Simulation summary

Crystal  Case  Theory  Remark  Result
gas-phase reaction ZnEt2(thf) → ZnEt2 + THF  thf: tetrahydrofuran  r2SCAN-D4//PBE0-D3(BJ)  not checked against measurements  DH_298 (bond dissociation enthalpy) 30.7 kJ mol⁻¹
the gas-phase reaction Sn(iPr)(NMe2)3 → Sn(iPr)(NMe2)2 + NMe2  -  CCSD(T)//PBE0-D3(BJ)  not checked against measurements  DH_298 (bond dissociation enthalpy) 254.0 kJ mol⁻¹
gas-phase reaction NbCl5(NCMe) → NbCl5 + MeCN  NCMe: acetonitrile  ωB97M(2)//PBE0-D3(BJ)  not checked against measurements  DH_298 (bond dissociation enthalpy) 73.4 kJ mol⁻¹
gas-phase reaction HfEtCl3 → HfCl3 + Et  -  CCSD(T)//PBE0-D3(BJ)  not checked against measurements  DH_298 (bond dissociation enthalpy) 302.4 kJ mol⁻¹
gas-phase reaction As(NH2)3 → As(NH2)2 + NH2  -  r2SCAN-D4//PBE0-D3(BJ)  not checked against measurements  DH_298 (bond dissociation enthalpy) 277.8 kJ mol⁻¹
gas-phase reaction BCl2(OiPr) → BCl2 + OiPr  -  CCSD(T)//PBE0-D3(BJ)  not checked against measurements  DH_298 (bond dissociation enthalpy) 577.7 kJ mol⁻¹
the gas-phase reaction P(NiPr2)3 → P(NiPr2)2 + NiPr2  -  ωB97M-V//PBE0-D3(BJ)  not checked against measurements  DH_298 (bond dissociation enthalpy) 254.1 kJ mol⁻¹; ΔG (298 K, 1 bar) 180 kJ mol⁻¹; ΔG (500 K, 1 bar) 131 kJ mol⁻¹; ΔG (700 K, 1 bar) 83 kJ mol⁻¹
gas-phase reaction SnMe3(OCH2CF3) → SnMe3 + OCH2CF3  -  ωB97M(2)//PBE0-D3(BJ)  not checked against measurements  DH_298 (bond dissociation enthalpy) 372.8 kJ mol⁻¹
gas-phase reaction Zr(OMe)4(C2H4) → Zr(OMe)4 + C2H4  -  ωB97M-V//PBE0-D3(BJ)  not checked against measurements; a ligand is only loosely held  DH_298 (bond dissociation enthalpy) 11.9 kJ mol⁻¹; ΔG (298 K, 1 bar) -20 kJ mol⁻¹; ΔG (500 K, 1 bar) -44 kJ mol⁻¹; ΔG (700 K, 1 bar) -69 kJ mol⁻¹
gas-phase reaction MoBr → Mo + Br  -  r2SCAN-D4//PBE0-D3(BJ)  -  DH_298 (bond dissociation enthalpy) 311.3 kJ mol⁻¹
gas-phase reaction ZrCl3(hfac) → ZrCl3 + hfac  hfac: hexafluoroacetylacetonato  CCSD(T)//PBE0-D3(BJ)  not checked against measurements  DH_298 (bond dissociation enthalpy) 493.1 kJ mol⁻¹
gas-phase reaction Ti(NMe2)3(acac) → Ti(NMe2)2(acac) + NMe2  acac: acetylacetonato  r2SCAN-D4//PBE0-D3(BJ)  not checked against measurements  DH_298 (bond dissociation enthalpy) 216.1 kJ mol⁻¹